Within hybrid DFT (HSE06), La$_{2}$WN$_{4}$(001) surface in Fddd (9.8 Å film) is found to have an E$_{vac}$ − E$_{CBM}$ of 3.35 eV.
Within DFT (r2SCAN), PbAl$_{2}$TiO$_{6}$(001) surface in C2/c (8.3 Å film) is found to have an E$_{vac}$ − E$_{CBM}$ of 3.56 eV.
Ba$_{2}$SeTe(010) surface in Pmmn (16.9 Å film) was studied in SCAN, where its E$_{vac}$ − E$_{CBM}$ equals 2.39 eV.
Cd$_{4}$S$_{3}$Te(010) surface in Cm (10.6 Å film) was studied in hybrid DFT (HSE06), where its E$_{vac}$ − E$_{CBM}$ equals 3.89 eV.
Within mTASK, MgHgS$_{2}$(010) surface in Cm (9.4 Å film) (remark: doubtful: the cell's symmetry or starting geometry may have kept it from a lower structure) is found to have an E$_{vac}$ − E$_{CBM}$ of 3.48 eV.
Within DFT (PBEsol), InGa$_{4}$Sb$_{5}$(100) surface in I$\bar{4}$ (9.8 Å film) is found to have an E$_{vac}$ − E$_{CBM}$ of 4.13 eV.
An ultrathin sheet of CoAlCl$_{6}$ was studied in hybrid DFT (HSE06), where its E$_{vac}$ − E$_{CBM}$ equals 4.91 eV.
The (010) surface of Sc2S3 in C2/c (5.4 Å film) was studied in N12, where its E$_{vac}$ − E$_{CBM}$ equals 3.63 eV.